Relaxed structures from a DFT study of an O vacancy near the interface of SiO2 on Si(110)

They can include metastable forms and reference structures, such as a clean host or a free molecule. Learned potentials proposed many of the starting structures, and made any amorphous part.

A periodic cell (H12O145Si304, charge +1, net moment 1 μB), relaxed in HSE06:
461
Lattice="10.8886 11.5491 0 -10.8886 11.5491 0 -0.1241 0.8352 31.0585" pbc="T T T"
Si 1.531 4.101 0.542
Si 1.514 11.866 0.649
Si 1.54 15.652 0.57
Si -2.923 6.092 0.664
Si 2.875 6.052 0.689
Si 1.447 7.904 0.694
Si -8.159 9.875 0.745
Si 2.735 9.871 0.743
Si -9.377 11.874 0.658
Si -2.953 13.72 0.66
Si 7.934 13.719 0.664
Si -2.929 17.636 0.712
Si 2.879 17.606 0.706
Si 1.447 19.453 0.724
Si -2.817 9.941 0.823
Si 8.066 9.925 0.836
Si 2.915 13.748 0.804
Si -7.971 13.758 0.789
Si -4.192 8.045 0.885
Si 6.684 8.04 0.906
Si -4.256 11.773 0.855
Si 6.637 11.767 0.858
Si -4.212 15.687 0.891
Si 6.679 15.691 0.877
Si 0.034 4.123 2.442
Si 0.016 0.304 2.522
Si -1.377 2.207 2.46
Si -1.364 6.045 2.467
Si 0.014 11.85 2.513
Si -1.376 13.755 2.458
Si 0.036 15.67 2.458
Si -1.358 17.594 2.494
Si -0.003 7.963 2.564
Si -1.341 9.913 2.633
Si -0.002 19.513 2.587
Si -1.339 21.463 2.639
Si 4.069 6.04 2.714
Si -6.888 9.889 2.724
Si 3.997 9.888 2.727
Si 4.083 17.595 2.72
Si -5.5 8.001 2.798
Si 5.373 7.995 2.809
Si -5.539 11.804 2.783
Si 5.352 11.8 2.786
Si -6.831 13.758 2.809
Si 4.066 13.759 2.816
Si -5.492 15.671 2.812
Si 5.408 15.674 2.808
Si 1.287 4.129 4.48
Si -2.697 6.046 4.469
Si 1.298 7.967 4.542
Si -9.593 11.832 4.526
Si 1.296 11.835 4.521
Si -2.701 13.749 4.465
Si 8.187 13.748 4.466
Si 1.295 15.678 4.489
Si -2.7 17.593 4.481
Si 2.65 6.045 4.567
Si -4.053 7.974 4.615
Si 6.832 7.972 4.618
Si -8.25 9.901 4.601
Si -2.704 9.903 4.565
Si 2.632 9.9 4.601
Si 8.182 9.902 4.567
Si -4.064 11.823 4.588
Si 6.824 11.822 4.592
Si -8.256 13.757 4.627
Si 2.639 13.756 4.633
Si -4.049 15.673 4.616
Si 6.843 15.674 4.617
Si 2.658 17.596 4.57
Si 1.306 19.517 4.554
Si -1.39 2.196 6.427
Si -0.043 4.126 6.426
Si -1.391 6.052 6.433
Si -1.387 13.747 6.427
Si -0.038 15.675 6.432
Si -1.388 17.6 6.437
Si -0.038 0.274 6.463
Si 4.057 6.044 6.463
Si -5.463 7.972 6.498
Si -0.036 7.97 6.476
Si 5.421 7.97 6.5
Si -6.828 9.901 6.48
Si -1.381 9.899 6.495
Si 4.056 9.9 6.481
Si -5.464 11.828 6.482
Si -0.036 11.826 6.461
Si 5.424 11.826 6.486
Si -6.831 13.753 6.494
Si 4.061 13.753 6.501
Si -5.461 15.672 6.493
Si 5.432 15.673 6.497
Si 4.062 17.593 6.467
Si -0.034 19.519 6.482
Si -1.382 21.445 6.497
Si 1.334 4.124 8.347
Si 2.699 6.045 8.383
Si -2.762 6.051 8.355
Si -4.12 7.974 8.423
Si 1.344 7.971 8.386
Si 6.766 7.971 8.423
Si -8.183 9.898 8.405
Si -2.761 9.897 8.399
Si 2.703 9.897 8.406
Si 8.125 9.894 8.399
Si -9.546 11.821 8.376
Si -4.116 11.825 8.401
Si 1.344 11.823 8.377
Si 6.771 11.821 8.407
Si -8.193 13.749 8.4
Si -2.756 13.748 8.354
Si 2.7 13.748 8.408
Si 8.129 13.746 8.353
Si -4.114 15.672 8.406
Si 1.34 15.672 8.354
Si 6.775 15.672 8.413
Si -2.762 17.599 8.352
Si 2.704 17.595 8.387
Si 1.349 19.521 8.388
Si -1.391 2.194 10.267
Si -0.038 4.126 10.263
Si 4.052 6.047 10.31
Si -1.392 6.054 10.267
Si -5.475 7.975 10.347
Si -0.024 7.972 10.306
Si 5.41 7.97 10.346
Si -6.833 9.898 10.335
Si -1.384 9.894 10.303
Si 4.052 9.894 10.338
Si -10.921 11.817 10.29
Si -5.478 11.823 10.316
Si -0.028 11.819 10.294
Si 5.41 11.817 10.325
Si -6.841 13.746 10.317
Si -1.386 13.745 10.271
Si 4.054 13.744 10.326
Si -5.481 15.669 10.314
Si -0.03 15.673 10.269
Si 5.41 15.67 10.325
Si -1.386 17.601 10.256
Si 4.057 17.597 10.312
Si -0.02 19.521 10.305
Si -1.385 21.44 10.302
Si 1.315 4.129 12.188
Si 2.682 6.049 12.22
Si -2.755 6.053 12.186
Si 1.324 7.974 12.244
Si -2.738 9.896 12.224
Si 8.149 9.888 12.222
Si -9.571 11.809 12.22
Si -4.104 11.811 12.22
Si 1.323 11.81 12.225
Si 6.783 11.804 12.231
Si -8.228 13.743 12.211
Si -2.75 13.741 12.193
Si 2.674 13.739 12.226
Si 8.13 13.739 12.186
Si -4.105 15.671 12.211
Si 1.33 15.674 12.193
Si 6.782 15.672 12.228
Si -2.749 17.598 12.167
Si 2.692 17.598 12.223
Si 1.335 19.523 12.237
Si -4.108 7.984 12.267
Si 6.781 7.976 12.262
Si -8.199 9.899 12.256
Si 2.688 9.894 12.261
Si -1.384 2.185 14.083
Si -0.051 4.122 14.1
Si -1.408 6.059 14.101
Si 4.066 6.065 14.124
Si -5.482 11.821 14.124
Si 5.411 11.812 14.146
Si -6.834 13.726 14.092
Si -1.369 13.734 14.095
Si 4.068 13.724 14.112
Si -5.499 15.657 14.104
Si -0.023 15.663 14.111
Si 5.402 15.657 14.134
Si -1.381 17.601 14.064
Si 4.082 17.615 14.122
Si -0.042 23.357 14.142
Si -5.481 7.996 14.196
Si -0.041 7.973 14.169
Si 5.403 7.987 14.189
Si -6.858 9.902 14.202
Si -1.403 9.89 14.159
Si 4.029 9.895 14.208
Si -0.027 11.807 14.153
Si -0.022 19.519 14.164
Si -1.4 21.428 14.153
Si 1.439 4.101 15.917
Si 1.479 15.646 15.931
Si -2.828 17.593 15.897
Si -2.848 6.057 15.955
Si 2.682 6.068 16.014
Si -2.832 9.908 16.036
Si 8.062 9.895 16.032
Si -4.129 11.849 16.038
Si -8.146 13.707 16.019
Si -2.695 13.738 16.02
Si 8.188 13.743 16.01
Si -4.112 15.634 15.985
Si 6.769 15.638 16.037
Si 2.729 17.61 16.026
Si 1.268 7.966 16.133
Si -8.228 9.898 16.148
Si -9.578 11.84 16.07
Si 1.333 11.84 16.084
Si 6.772 11.841 16.061
Si 2.784 13.699 16.058
Si 1.311 19.508 16.117
Si -4.208 7.99 16.186
Si 6.698 7.968 16.164
Si 2.659 9.874 16.157
Si -1.379 17.493 17.681
Si 0.136 4.204 17.798
Si -1.418 5.95 17.761
Si 0.172 15.741 17.808
Si -1.273 2.334 17.897
Si -1.49 9.993 17.933
Si -1.249 13.881 17.906
Si -5.481 15.631 17.895
Si -0.218 19.508 17.936
Si -1.464 21.515 17.911
Si 3.989 5.946 17.952
Si -0.252 7.98 17.969
Si 5.445 11.74 18.008
Si -5.464 11.784 17.976
Si -0.035 11.828 18.013
Si -6.805 13.71 17.954
Si 4.131 13.7 18.009
Si 5.452 15.638 17.998
Si 4.03 17.516 17.98
Si -0.056 23.384 18.002
Si 5.286 7.874 18.135
Si 3.979 9.923 18.145
Si -6.934 9.965 18.148
Si -5.622 7.941 18.167
O -2.352 17.09 18.967
O -2.316 5.51 19.079
O 8.595 14.305 19.126
O 0.941 4.365 19.24
H 3.219 13.717 19.19
H -7.693 13.76 19.152
O -2.244 14.342 19.162
O 3.114 5.847 19.342
O 8.574 10.082 19.33
O -2.357 10.158 19.332
O -4.499 11.721 19.309
O -4.549 15.649 19.271
O 0.962 15.891 19.259
O 3.09 17.444 19.327
O 6.365 11.548 19.371
O -10.055 11.626 19.373
O 0.888 11.627 19.363
O 6.37 15.663 19.374
O 3.119 10.225 19.533
O -7.806 10.281 19.527
Si -2.971 15.721 19.548
O 6.139 7.542 19.569
O -4.801 7.737 19.599
Si -2.933 4.141 19.682
Si 1.836 5.331 20.178
Si 0.236 7.954 20.247
Si -3.462 10.905 20.234
Si 1.865 16.864 20.19
Si 0.242 19.451 20.218
Si -9.177 10.651 20.323
Si 1.763 10.662 20.325
Si 7.456 10.767 20.253
O 1.023 6.612 20.715
O 1.001 9.3 20.727
O 1 18.113 20.74
O 0.981 20.809 20.683
H -1.081 7.951 20.91
H -1.088 19.447 20.871
Si 6.199 8.056 21.073
Si -4.769 8.251 21.125
O 6.813 9.53 21.121
O -4.19 9.762 21.116
O -2.744 15.92 21.139
O -2.591 4.158 21.233
O -2.817 11.993 21.241
O 8.048 11.835 21.307
O 2.287 4.507 21.48
O 2.398 16.051 21.467
O -9.029 11.401 21.735
O 1.992 11.456 21.703
O 4.782 8.018 21.823
O -6.252 8.306 21.787
O -3.916 7.268 22.11
O -3.698 18.548 22.091
O -7.995 13.628 22.349
O -6.154 15.47 22.26
O 4.874 15.569 22.323
Si -2.984 16.916 22.309
O 3.056 13.668 22.389
Si -7.74 15.205 22.507
Si 3.288 15.259 22.526
Si -2.203 4.617 22.708
Si -3.154 12.538 22.722
O 6.531 13.597 22.675
O -4.318 13.66 22.718
O -1.732 6.172 22.808
Si 7.591 12.399 22.752
Si -8.955 12.473 22.935
Si 2.095 12.496 22.933
O -1.692 17.716 22.914
O -1.006 3.694 23.25
Si -2.793 7.305 23.294
Si -4.995 14.992 23.283
Si 6.02 14.989 23.317
O 0.54 1.592 23.405
Si 4.546 8.241 23.416
Si -6.412 8.43 23.393
O -1.862 13.227 23.377
O -3.903 16.208 23.395
O -2.413 20.568 23.392
O -3.588 4.401 23.538
O -2.453 8.895 23.457
O 6.835 11.181 23.494
O 0.705 13.161 23.451
Si -2.564 18.988 23.457
O -3.677 11.297 23.587
O 8.87 12.825 23.612
O 3.385 9.282 23.722
O -7.682 9.322 23.777
Si -0.798 2.264 23.978
O 4.137 6.806 24.036
O 5.973 8.768 24.005
O -5.052 9.097 23.986
O 4.201 18.499 24.011
O 2.815 4.026 24.057
O 2.907 15.644 24.061
Si -3.607 9.81 24.176
Si 7.218 9.794 24.168
O 2.739 11.731 24.214
O -8.318 11.774 24.25
Si -0.615 13.016 24.404
O 0.906 9.95 24.482
H 0.505 9.085 24.55
Si 2.482 10.213 24.702
O 0.775 21.544 24.688
Si -8.523 10.261 24.79
O -5.649 14.812 24.75
O 5.306 14.799 24.767
O -3.061 6.877 24.852
O -2.9 18.584 24.965
H 0.388 20.713 24.959
Si -7.087 15.31 25.324
Si 3.894 15.373 25.327
O -0.76 14.178 25.55
Si 3.705 18.294 25.541
O -0.831 2.522 25.58
Si 3.59 6.66 25.563
O 2 6.975 25.639
O -3.281 9.983 25.747
O 7.643 10.051 25.69
O 2.101 18.546 25.689
O -0.6 7.146 25.935
O -0.487 18.726 26.005
O -1.846 4.888 26.13
O 3.935 5.179 26.098
Si -2.089 6.486 26.093
O 4.084 16.81 26.058
O 2.916 9.965 26.245
O -1.805 16.48 26.161
Si -1.965 18.074 26.207
O -7.992 10.03 26.305
H -4.173 12.314 26.295
O -7.671 14.18 26.29
O 3.259 14.279 26.314
O 4.389 7.786 26.385
O -6.427 7.888 26.38
H 6.643 12.308 26.356
Si 0.806 7.038 26.734
Si -1.446 3.45 26.755
Si -4.09 10.94 26.789
Si 6.79 10.92 26.786
Si -1.403 15.026 26.761
Si 0.932 18.595 26.795
O 5.362 10.215 26.894
O -5.56 10.345 26.981
Si 4.114 9.236 27.055
Si -6.766 9.309 27.081
O -2.754 7.046 27.449
O -2.731 14.385 27.437
O 8.127 14.36 27.453
O -2.666 18.624 27.536
O -9.516 12.834 27.63
O 1.406 12.853 27.596
O 0.913 5.761 27.683
O 1.016 8.307 27.691
Si -8.242 13.809 27.745
Si 2.681 13.832 27.743
O 0.996 17.307 27.724
O 1.097 19.862 27.761
O -0.4 3.605 27.981
O -0.375 15.181 28
O 7.513 10.825 28.219
O -3.371 10.903 28.231
O -0.985 12.033 28.376
O 9.873 12.009 28.402
O 2.185 3.621 28.489
O -1.181 9.439 28.528
O 2.207 15.154 28.546
O -1.154 20.961 28.519
Si 0.81 4.46 28.609
O -6.989 8.917 28.634
O 3.91 8.905 28.623
O -7.12 13.047 28.624
O 3.789 13.037 28.613
Si 0.844 16.009 28.647
O -3.492 4.968 28.744
O -3.496 16.522 28.733
Si -3.465 6.564 28.812
Si -10.344 12.116 28.811
Si 0.58 12.117 28.774
Si -3.421 14.925 28.805
Si 7.461 14.923 28.819
O -4.976 7.141 28.894
Si 0.379 9.184 28.872
O 1.147 10.609 28.927
Si -1.932 10.822 28.907
Si 8.95 10.774 28.909
O -4.941 14.408 28.879
O 5.94 14.417 28.905
Si -3.443 18.113 28.857
O -4.949 18.707 28.893
Si 0.399 20.729 28.914
O 1.132 22.167 28.996
Si -6.118 8.004 29.655
Si 4.781 8.001 29.656
Si -6.072 13.621 29.71
Si 4.818 13.608 29.721
O -2.592 6.999 30.115
O -2.577 14.489 30.126
O 8.314 14.481 30.133
O 0.581 4.857 30.157
O -10.217 12.884 30.228
O 0.714 12.868 30.2
O 0.585 16.409 30.187
O -2.583 18.528 30.168
O 0.504 8.514 30.33
O 3.765 7.013 30.437
O 3.753 18.571 30.446
O 0.486 20.054 30.371
O 8.823 10.835 30.507
O -2.042 10.9 30.508
O 5.546 12.443 30.568
O -5.353 12.46 30.568
O -5.364 8.996 30.674
O 5.525 8.993 30.681
H -7.342 10.707 30.662
H 3.553 10.713 30.661
O -6.886 14.588 30.715
O 3.998 14.562 30.731
H -5.282 16.592 30.808
H 5.591 16.576 30.808

A periodic cell (H12O145Si304), relaxed in HSE06:
461
Lattice="10.8886 11.5491 0 -10.8886 11.5491 0 -0.1241 0.8352 31.0585" pbc="T T T"
Si 1.527 4.112 0.543
Si 1.516 15.644 0.538
Si -9.384 11.872 0.642
Si 1.502 11.872 0.642
Si -2.964 13.728 0.638
Si -2.933 6.09 0.655
Si 2.862 6.073 0.674
Si 1.426 7.914 0.701
Si -8.161 9.876 0.738
Si 2.72 9.876 0.741
Si 7.927 13.718 0.655
Si -2.944 17.645 0.655
Si 2.861 17.597 0.693
Si 1.443 19.455 0.701
Si -2.834 9.938 0.817
Si 8.054 9.935 0.82
Si -4.265 11.778 0.843
Si -7.98 13.76 0.781
Si 2.906 13.755 0.789
Si -4.208 8.041 0.874
Si 6.672 8.048 0.873
Si 6.621 11.772 0.858
Si -4.223 15.695 0.869
Si 6.673 15.69 0.873
Si 0.032 4.127 2.444
Si -1.39 13.759 2.446
Si 0.023 15.674 2.439
Si 0.012 0.305 2.513
Si -1.381 2.209 2.453
Si -1.372 6.046 2.463
Si 0.005 11.855 2.51
Si -1.375 17.598 2.46
Si -0.016 7.968 2.572
Si -1.354 9.917 2.627
Si -0.01 19.514 2.567
Si -1.348 21.465 2.625
Si 4.068 6.047 2.697
Si -6.891 9.89 2.718
Si 3.991 9.89 2.721
Si 4.069 17.59 2.71
Si -5.511 7.996 2.791
Si 5.375 8 2.792
Si -5.543 11.808 2.777
Si 5.342 11.805 2.787
Si -6.836 13.763 2.802
Si 4.055 13.763 2.807
Si -5.491 15.677 2.802
Si 5.402 15.675 2.805
Si 1.287 4.132 4.481
Si -2.7 6.046 4.468
Si 1.296 7.968 4.543
Si -9.594 11.835 4.52
Si 1.29 11.836 4.517
Si -2.706 13.752 4.459
Si 8.187 13.75 4.463
Si 1.283 15.681 4.478
Si -2.701 17.596 4.469
Si 1.297 19.517 4.542
Si 2.653 6.049 4.558
Si -4.06 7.973 4.608
Si 6.829 7.975 4.608
Si -8.254 9.9 4.597
Si -2.711 9.905 4.562
Si 2.631 9.902 4.6
Si 8.182 9.904 4.561
Si -4.071 11.825 4.585
Si 6.821 11.825 4.59
Si -8.254 13.76 4.627
Si 2.631 13.761 4.628
Si -4.054 15.677 4.612
Si 6.839 15.675 4.614
Si 2.651 17.596 4.565
Si -1.387 2.198 6.426
Si -0.038 4.128 6.431
Si -1.39 6.052 6.434
Si -1.391 13.748 6.423
Si -0.041 15.677 6.429
Si -1.392 17.601 6.436
Si -0.034 0.276 6.463
Si 4.058 6.046 6.46
Si -5.465 7.971 6.497
Si -0.034 7.97 6.48
Si 5.425 7.972 6.498
Si -6.832 9.899 6.479
Si -1.382 9.898 6.493
Si 4.057 9.901 6.481
Si -5.466 11.828 6.483
Si -0.036 11.826 6.46
Si 5.424 11.828 6.487
Si -6.83 13.755 6.498
Si 4.057 13.754 6.498
Si -5.457 15.675 6.499
Si 5.431 15.674 6.497
Si 4.057 17.593 6.463
Si -0.034 19.519 6.48
Si -1.382 21.448 6.494
Si 1.34 4.125 8.355
Si 2.707 6.046 8.386
Si -2.756 6.05 8.361
Si -4.118 7.972 8.422
Si 1.349 7.971 8.392
Si 6.771 7.973 8.425
Si -8.182 9.896 8.409
Si -2.758 9.895 8.4
Si 2.709 9.897 8.412
Si 8.132 9.896 8.402
Si -9.541 11.823 8.38
Si -4.115 11.822 8.404
Si 1.346 11.822 8.376
Si 6.774 11.823 8.408
Si -2.755 13.747 8.353
Si 2.701 13.75 8.409
Si 8.136 13.747 8.355
Si -8.185 13.75 8.41
Si -4.112 15.673 8.418
Si 1.337 15.673 8.354
Si 6.778 15.672 8.414
Si -2.757 17.6 8.367
Si 2.705 17.594 8.386
Si 1.347 19.519 8.392
Si -1.382 2.194 10.272
Si -0.026 4.125 10.275
Si 4.062 6.048 10.315
Si -1.383 6.052 10.276
Si -5.469 7.971 10.35
Si -0.014 7.971 10.316
Si -6.83 9.893 10.342
Si -1.378 9.891 10.306
Si 4.061 9.894 10.347
Si -10.909 11.818 10.3
Si -5.472 11.818 10.324
Si -0.023 11.817 10.295
Si 5.418 11.819 10.33
Si -6.83 13.745 10.331
Si -1.384 13.743 10.27
Si 4.057 13.745 10.33
Si -5.47 15.671 10.338
Si -0.029 15.673 10.276
Si 5.418 15.67 10.329
Si -1.386 17.6 10.285
Si 4.061 17.595 10.311
Si -0.016 19.519 10.317
Si -1.377 21.442 10.308
Si 5.423 7.972 10.354
Si 1.333 4.128 12.201
Si -2.739 6.05 12.201
Si 2.701 6.048 12.229
Si -2.727 9.889 12.23
Si 8.164 9.892 12.235
Si -9.555 11.81 12.233
Si -4.096 11.804 12.229
Si 1.332 11.807 12.225
Si 6.793 11.806 12.236
Si -8.208 13.743 12.234
Si -2.747 13.739 12.192
Si 2.678 13.741 12.232
Si 8.145 13.739 12.194
Si -4.097 15.671 12.247
Si 1.329 15.676 12.204
Si 6.793 15.67 12.234
Si -2.739 17.598 12.216
Si 2.696 17.595 12.222
Si -4.099 7.977 12.271
Si 1.34 7.971 12.255
Si 6.792 7.979 12.277
Si -8.191 9.892 12.268
Si 2.702 9.893 12.276
Si 1.335 19.518 12.256
Si -1.36 2.185 14.09
Si -0.02 4.119 14.122
Si -1.382 6.054 14.117
Si 4.088 6.063 14.133
Si -5.47 11.814 14.138
Si -0.021 11.806 14.147
Si -6.812 13.729 14.121
Si -1.365 13.733 14.086
Si 4.075 13.723 14.118
Si -0.026 15.665 14.126
Si 5.412 15.654 14.14
Si -1.391 17.6 14.141
Si 4.084 17.609 14.12
Si -5.472 7.985 14.198
Si -0.01 7.965 14.191
Si 5.424 7.987 14.208
Si -6.849 9.894 14.215
Si -1.384 9.879 14.164
Si 4.044 9.893 14.228
Si 5.424 11.812 14.15
Si -5.473 15.659 14.161
Si -0.021 19.514 14.191
Si -1.383 21.433 14.168
Si -0.015 23.359 14.162
Si 1.474 4.101 15.946
Si 1.469 15.642 15.948
Si -2.817 6.046 15.975
Si 2.739 6.055 16.04
Si -2.821 9.892 16.033
Si 8.082 9.894 16.047
Si -4.103 11.846 16.042
Si -2.68 13.745 16.011
Si 8.215 13.739 16.016
Si 6.793 15.632 16.036
Si -2.815 17.591 16.017
Si 2.719 17.605 16.015
Si -9.543 11.847 16.093
Si 1.337 11.833 16.073
Si 6.791 11.842 16.059
Si -8.097 13.715 16.067
Si 2.781 13.7 16.059
Si -4.102 15.634 16.072
Si -4.189 7.976 16.181
Si 1.311 7.952 16.16
Si 6.703 7.981 16.196
Si -8.223 9.884 16.162
Si 2.676 9.885 16.183
Si 1.299 19.5 16.154
Si 0.176 4.19 17.835
Si -1.388 5.929 17.792
Si -1.383 17.461 17.839
Si -1.243 2.321 17.908
Si -1.482 9.951 17.929
Si -1.242 13.864 17.895
Si 0.188 15.728 17.851
Si 4.042 17.513 17.945
Si -1.45 21.506 17.935
Si 4.06 5.963 17.986
Si -0.217 7.955 17.993
Si -5.438 11.778 17.979
Si -0.058 11.807 17.978
Si 5.468 11.773 18.009
Si -6.746 13.728 18.015
Si 4.138 13.714 18
Si 5.469 15.642 17.988
Si -0.21 19.494 18.005
Si -0.031 23.366 18.017
Si -5.613 7.927 18.149
Si -6.909 9.963 18.146
Si -5.384 15.642 18.063
Si 5.289 7.935 18.174
Si 3.978 9.976 18.188
O -2.288 5.494 19.111
O -2.27 14.261 19.12
O 8.606 14.295 19.117
H -7.66 13.717 19.195
H 3.233 13.734 19.186
O -2.234 17.008 19.187
O 0.991 4.345 19.273
O 3.102 5.919 19.318
O -2.346 10.093 19.331
O 8.584 10.115 19.337
O 0.84 11.599 19.335
O 6.427 11.649 19.341
O -4.476 11.665 19.306
O 1.011 15.869 19.289
O 3.113 17.456 19.297
O -10.029 11.604 19.386
O -4.454 15.65 19.437
O 6.384 15.663 19.366
O -7.766 10.284 19.531
O -4.823 7.651 19.586
O 6.145 7.656 19.573
O 3.122 10.336 19.567
Si -2.922 4.121 19.692
Si -2.865 15.626 19.761
Si 1.892 5.329 20.196
Si -3.465 10.823 20.233
Si 1.922 16.863 20.195
Si 0.276 7.93 20.278
Si -9.126 10.66 20.344
Si 1.726 10.691 20.335
Si 7.469 10.827 20.255
Si 0.296 19.458 20.287
O 1.061 9.275 20.724
O 1.058 20.813 20.742
O 1.038 6.575 20.762
O 1.068 18.107 20.766
H -1.038 7.95 20.944
H -1.018 19.454 20.957
Si 6.212 8.13 21.113
Si -4.787 8.161 21.114
O 6.772 9.645 21.108
O -4.217 9.672 21.082
O -2.597 4.102 21.248
O -2.839 11.879 21.279
O 8.097 11.892 21.294
O -2.453 15.529 21.306
O 2.461 4.505 21.446
O 2.516 16.058 21.451
O -8.948 11.46 21.725
O 1.787 11.532 21.705
O -6.263 8.212 21.79
O 4.731 8.188 21.779
O -3.783 18.666 22.037
O -3.922 7.179 22.087
O 4.956 15.438 22.348
O -7.818 13.649 22.353
O 3.03 13.639 22.368
O -5.975 15.531 22.355
Si -7.569 15.236 22.51
Si 3.353 15.211 22.514
Si -2.168 4.568 22.712
O -1.723 6.13 22.794
Si 7.73 12.326 22.807
Si -3.248 12.373 22.76
O -4.402 13.497 22.756
Si -2.08 15.917 22.829
Si -8.814 12.52 22.934
Si 1.889 12.622 22.892
O 6.598 13.47 22.861
O -1.634 17.502 22.906
O -0.925 3.698 23.234
O 0.558 13.518 23.224
Si -2.804 7.241 23.276
Si -2.707 18.683 23.269
O 0.71 1.679 23.439
Si -6.444 8.331 23.395
Si 4.514 8.384 23.371
O -2.479 8.829 23.437
Si -4.86 14.915 23.369
Si 6.082 14.898 23.393
O -2.358 20.281 23.432
O -1.938 12.911 23.506
O -3.527 4.321 23.576
O -3.855 11.137 23.566
O 7.131 11.05 23.556
O 9.05 12.803 23.572
O -3.538 15.82 23.584
O 3.406 9.499 23.698
O -7.678 9.282 23.763
Si -0.855 14.07 23.82
Si -0.675 2.281 23.975
O 2.891 4.055 24.035
O 4.02 6.957 23.972
O 5.938 8.815 24.013
O -5.065 8.905 24.032
O 2.948 15.602 24.041
O 4.098 18.414 24.006
Si 7.348 9.596 24.176
Si -3.652 9.686 24.191
O -8.192 11.775 24.234
O 2.353 11.845 24.24
H 0.634 8.859 24.466
O 0.854 9.789 24.498
H 0.38 20.767 24.59
O 0.799 21.626 24.617
Si 2.378 10.285 24.684
O -3.068 6.821 24.839
Si -8.492 10.269 24.752
O -5.602 14.801 24.813
O 5.339 14.809 24.838
O -3.058 18.351 24.837
Si 3.892 15.342 25.339
Si -7.036 15.363 25.323
Si 3.566 6.735 25.51
O -0.82 14.232 25.453
Si 3.593 18.242 25.538
O -0.773 2.539 25.58
O 1.964 6.981 25.637
O 1.989 18.497 25.649
O 7.688 9.828 25.74
O -3.286 9.902 25.747
O 3.982 5.265 26.037
O -0.62 7.145 25.953
O -0.61 18.742 25.951
O -1.837 4.875 26.14
Si -2.099 6.467 26.09
O 3.992 16.776 26.09
Si -2.092 18.066 26.106
O 2.883 10.079 26.223
H 6.83 12.2 26.191
O -1.827 16.484 26.185
O -8.008 10.027 26.283
H -4.195 12.243 26.253
O 3.249 14.227 26.296
O -7.68 14.274 26.309
O -6.535 7.835 26.375
O 4.333 7.867 26.352
Si 0.789 7.043 26.743
Si 6.851 10.835 26.714
Si -1.429 15.025 26.728
Si 0.802 18.594 26.738
Si -1.428 3.439 26.755
O 5.353 10.285 26.841
Si -4.103 10.877 26.766
Si 4.087 9.326 27.008
O -5.566 10.263 26.958
Si -6.809 9.273 27.064
O -2.785 7.03 27.436
O 8.137 14.346 27.442
O -2.747 14.373 27.42
O -2.789 18.636 27.441
O -9.514 12.855 27.616
O 1.381 12.85 27.606
O 0.898 5.763 27.692
O 1.013 8.305 27.709
Si -8.248 13.842 27.743
Si 2.655 13.828 27.731
O 0.864 17.316 27.694
O 1.036 19.854 27.706
O -0.406 3.6 28.002
O -0.379 15.115 27.958
O 7.503 10.82 28.193
O -3.392 10.874 28.214
O -1.013 12.025 28.376
O 9.872 12.007 28.377
O 2.171 3.63 28.531
O -1.197 9.427 28.528
O 2.19 15.184 28.489
O -1.178 20.959 28.534
Si 0.796 4.469 28.625
O -7.019 8.903 28.628
O 3.907 8.985 28.585
O 3.755 13.044 28.624
O -7.13 13.059 28.613
Si 0.803 16.002 28.602
O -3.513 4.951 28.737
O -3.526 16.527 28.707
Si -3.488 6.548 28.8
Si -10.343 12.113 28.782
Si 0.55 12.119 28.777
Si -3.432 14.932 28.781
Si 7.456 14.905 28.802
Si -3.5 18.125 28.792
O -4.997 7.129 28.884
O 5.881 7.159 28.871
Si 0.363 9.183 28.879
O 1.12 10.612 28.946
Si -1.955 10.807 28.896
Si 8.934 10.783 28.892
O -4.948 14.406 28.875
O 5.936 14.392 28.887
Si 0.383 20.726 28.88
O 1.129 22.16 28.949
Si -6.138 7.995 29.643
Si 4.745 8.047 29.613
Si -6.08 13.621 29.702
Si 4.803 13.61 29.713
O -2.612 6.986 30.104
O -2.584 14.506 30.107
O 8.302 14.473 30.125
O -2.627 18.545 30.103
O 0.557 4.873 30.171
O -10.219 12.864 30.211
O 0.682 12.873 30.205
O 0.564 16.387 30.155
O 0.477 8.518 30.343
O 0.501 20.055 30.34
O 3.712 7.074 30.4
O 3.743 18.558 30.441
O -2.069 10.89 30.498
O 8.804 10.876 30.491
O 5.518 12.45 30.577
O -5.365 12.456 30.56
O -5.38 8.986 30.663
O 5.509 9.011 30.656
H -7.343 10.711 30.656
H 3.536 10.71 30.657
O -6.888 14.586 30.716
O 3.992 14.581 30.719
H -5.313 16.595 30.802
H 5.584 16.578 30.806
